formula	symmetry	functional	result
FeAl<sub>6</sub>	Cmcm	r²SCAN	cell volume per atom 14.7 Å3/atom
Sr4HfO6	R-3c	r²SCAN	density 6.02 g/cm³; formation energy ΔE<sub>cp</sub> relative to the most competing phases 66 meV per atom; E<sub>coh</sub> 6.00 eV per atom
Hf3Ti2Al3	P63/mcm	r²SCAN	net magnetic moment μ 0.00 μB per atom
CaV3O6	Immm	HSE	calculated minimum direct energy gap 1.46 eV